Simulation summary

| Compound | Symmetry | System | Method | Result |
|---|---|---|---|---|
| Au4Rh4Pt | I4/mmm, #139 | - | DFT (PBEsol) | magnetic moment per atom 0.27 μ_B/atom |
| LaAsO4 | I41/amd | - | DFT (r2SCAN) | minimum optical phonon frequency ω_min at the Γ point (imaginary modes negative) 88.55 cm-1; orientation-averaged phonon thermal conductivity at room temperature 9.233 W m-1 K-1; lattice thermal conductivity perpendicular to the c axis at room temperature 8.048 W m-1 K-1; lattice thermal conductivity parallel to c (300 K) 11.60 W m-1 K-1; mean κ_lat of the monoisotopic crystal at room temperature 9.243 W m-1 K-1 |
| ZrPtS3Se | Cm | - | r2SCAN+rVV10 | calculated E_gap 0.46 eV |
| Ga2ZnSeSTe2 | P1, #1 | -3% biaxial (100) strain at constant perpendicular cell length | v2-sregTM | calculated E_gap 1.70 eV |